Computed values

formula	symmetry	case	method	remark	result
Ag2 Mg1 Si1 Te4	I-42m	-	r2SCAN+rVV10	without LO-TO splitting	highest zone-center phonon frequency 354 cm-1
Bi1 O6 Y3	R-3	electrons in the conduction band	HSE06 + SOC	The electrons are so heavy that they may hop rather than move in bands, which the calculation assumes	Seebeck coefficient at 300 K (doping 1e+18 per cm³) -718 μV/K; Seebeck coefficient at 300 K (doping 1e+19 per cm³) -520 μV/K; Seebeck coefficient at 300 K (doping 1e+20 per cm³) -322 μV/K; Seebeck coefficient at 300 K (doping 1e+21 per cm³) -124 μV/K
Ba1 Cd2 P2	P-3m1	-	r2SCAN+rVV10 and r2SCAN	-	electron Frohlich coupling 0.470; electron polaron binding 15 meV; electron polaron mass 0.20 m_e; hole Frohlich coupling 0.574; hole polaron binding 19 meV; hole polaron mass 0.40 m_e
Th3As4	I-43d	-	r2SCAN+rVV10 and r2SCAN	-	mean longitudinal polar phonon 25 meV